Calculated properties

With r2SCAN+rVV10, we obtain for a (10-13)-oriented surface of Mg2Sb4SiI8 [P3m1, No. 156] (remark: may be polar) an E_surf of 0.28 J/m2.
Calculations on AgIn23Sb8S48 [Pm, No. 6] with HSEsol yield a net magnetic moment μ of 0.00 μB per atom.
Calculations on CuGaGe2P4 [Pc] with r2SCAN+rVV10 yield a compression modulus of 93 GPa.
With r2SCAN+rVV10, we obtain for a neutral V_S center in LaBiOS2 [R-3m, No. 166] (S-rich chemical potentials) a formation energy of 1.98 eV.
With B3LYP, we obtain for Bi5GaGeSi5O21 [P1] a cell volume per atom of 13.6 Å3/atom.
Calculations on LaFe8Sc15S32 [R-3m, No. 166] with r²SCAN yield a formation enthalpy of -1.70 eV atom⁻¹.
Calculations on Co2Zn [P43212, No. 96] with r²SCAN yield a crystal density of 8.55 g/cc, a ΔE vs. competing phases of 65 meV/atom, an atomization energy per atom of 3.62 eV atom⁻¹ and a D(E_F) of 0.60 per eV per atom.
Calculations on Ac2O3 [Ia-3, No. 206] with HSE yield a net magnetic moment μ of 0.00 μB per atom.